With HISS, we obtain for an O vacancy with added H near the interface of SiO2 on 4H-SiC(11-20) (0.6 Å into the amorphous SiO2 from interface 1) (remark: one site in one model; a metastable level in HSE06; the passivant doesn't stay bonded at the defect; the same calculation in HSE06 missed its lab check) an ε(+1/0) − E_VBM, 4H-SiC of 1.98 eV and an ε(0/-1) − E_VBM, 4H-SiC of 2.10 eV.